According to HISS, Ni7Pt5(001) surface (space group C2/m) (film thickness 16.4 Å) has a theoretical band gap of 0.00 eV. At the HSE12s level, BaGaZn3(100) surface (space group I4mm) (film thickness 4.5 Å) shows a theoretical band gap of 0.00 eV. At the DD-RSH-CAM level, As2Au3CsRb2 (space group R-3m) shows a theoretical band gap of 2.10 eV. According to HSE12s, distrontium diphosphate(110) surface (space group C2/m) (film thickness 5.7 Å) has a theoretical band gap of 5.51 eV. At the MS-B86bl level, ReSeTe (space group P-1) shows a theoretical band gap of 0.78 eV. According to HSE, Ta10W (space group C2/m) has a theoretical band gap of 0.00 eV. At the HSE level, the (0001) surface of NpI3 (space group P63/m) (9.1 Å film) (remark: not the ground state) shows a theoretical band gap of 3.42 eV. At the GGA-PBEsol level, Ga6AlBN4As4 (space group P1) (remark: doubtful: it relaxed to a cell whose proportions differ from the given one's by over 8%) shows a theoretical band gap of 0.00 eV. According to HISS+SOC, an isolated sheet of Bi2Sb2Se3Te3 (space group P2/m) (1-layer slab) has a theoretical band gap of 0.60 eV. At the TASK level, Ba4SSi2Te7 (space group Pm) shows a theoretical band gap of 2.51 eV. According to r2SCAN+SOC, InIrY2(110) surface (space group P4/mmm) (film thickness 12.1 Å) has a theoretical band gap of 0.00 eV. According to HISS, GaIn3P3Sb(010) surface (space group Amm2) (film thickness 16.7 Å) has a theoretical band gap of 1.05 eV. According to r²SCAN, Ti3Se (space group Pm-3n) has a theoretical band gap of 0.00 eV. According to HSE, Al4Pt2RhRu(110) surface (space group P4mm) (film thickness 10.9 Å) has a theoretical band gap of 0.00 eV. At the MS-PBEl level, Li2TlAsS4 (space group I-42m) shows a theoretical band gap of 1.84 eV. At the GGA-PBEsol level, AgLa2Sr(110) surface (space group P4mm) (film thickness 5.3 Å) shows a theoretical band gap of 0.00 eV. According to r²SCAN, CdHf2MgPt3 (space group Pm) has a theoretical band gap of 0.00 eV. According to HSE, AuRuTi2(110) surface (space group P4/mmm) (film thickness 8.6 Å) has a theoretical band gap of 0.00 eV. According to GLLB-SC, Ga5N6Sc (space group C2/m) has a theoretical band gap of 3.14 eV. At the sX-LDA level, ordered GaP0.2Sb0.8(100) surface (space group Imm2) (film thickness 4.2 Å) shows a theoretical band gap of 1.47 eV. At the AM05 level, RuRhAl2 (space group P4/mmm) shows a theoretical band gap of 0.00 eV. According to HISS, Ni4Pt5 (space group C2/m) has a theoretical band gap of 0.00 eV. According to GGA-PBEsol, Co6Fe2Pt (space group C2/m) has a theoretical band gap of 0.00 eV. According to HISS, Au2Ca3Sr4(010) surface (space group C2/m) (film thickness 6.2 Å) has a theoretical band gap of 0.00 eV. At the HSE level, a (110) surface slab of AuCaLaPd (roughly 10 Å in thickness, outermost Au sites occupied by Ag) shows a theoretical band gap of 0.00 eV. According to WC, Cd2CuInS4 (space group Fmm2) has a theoretical band gap of 0.24 eV. At the HISS+SOC level, the (110) surface of Li2CaI4 (space group C2/m) (13.0 Å film) shows a theoretical band gap of 5.13 eV. At the PBEsol+D3 level, As2Ga2InSb(100) surface (space group Imm2) (film thickness 6.3 Å) shows a theoretical band gap of 0.24 eV. According to HSE, Cu2O4SiZn (space group C2/m) has a theoretical band gap of 2.61 eV. At the mBJ level, B4F4GeO6Sn (space group Cm) shows a theoretical band gap of 5.89 eV. According to r²SCAN, Mn3MoTi2(110) surface (space group P4/mmm) (film thickness 6.2 Å) (remark: doubtful) has a theoretical band gap of 0.00 eV. According to r2SCAN+D3(BJ)-ATM, the (010) surface of La6CO5 (space group C2/m) (10.9 Å film) has a theoretical band gap of 0.00 eV.